First-principles data

formula & symmetry & case & functional & electron work function [eV] \\
\hline
monoclinic titanium nickel arsenide (Ti$_{2}$NiAs) & P2$_{1}$/m, #11 & (100) facet, 9.3 Å slab & DFT (LDA) & 4.37 \\
tetragonal Mg-Rh-Ni compound Mg$_{4}$RhNi & I422, #97 & (100) facet, 9.3 Å slab & TM & 3.48 \\